Formula  Space group  Functional  Result
BaCuZn  C2/m, #12  r²SCAN  Ba 5p electron count per atom (filled states) 6.0; Ba 5p-band center vs. E_F (occupied states) -14.07 eV; Cu 3d electron count per atom (filled states) 9.8; Cu 3d-band center vs. E_F (occupied states) -2.98 eV; Zn 3d electron count per atom (filled states) 10; Zn 3d-band center vs. E_F (occupied states) -7.34 eV
Sc7BCl12  R3, #146  r²SCAN  net magnetization 0.00 Bohr magnetons per atom
Sc5Al2  R-3m, #166  r²SCAN  Fermi-level density of states 0.85 per eV per atom
RbZrVF7  Cmcm, #63  r2SCAN+U  electron effective mass m* 48.00 m₀